Hf3SiN in No. 63 by r²SCAN → modulus of rigidity 111 GPa, modulus of elasticity in tension 277 GPa, Poisson ratio (ν) 0.25, D_calc 12.1 g/cm^3, hydrostatic bulk modulus 185 GPa, universal anisotropy index (5G_V/G_R + K_V/K_R − 6) 0.48